Calculated properties

With PBEsol+DMFT, we obtain for Nb3SnGe5 (space group C2) a computed Eg of 0.00 eV.
With LAK, we obtain for Ir4As4Te3Se (space group R3) a computed Eg of 1.28 eV.
With DFT-PBEsol, we obtain for Be4Mg2SeTe5 (space group Cm) (at 2 GPa) a computed Eg of 1.90 eV.
With WC, we obtain for Li2CuPS4 (space group I-42m) a computed Eg of 1.65 eV.